We ran r2SCAN on Sc2TiB4N (space group R-3m) and found that its bulk modulus is 220 GPa.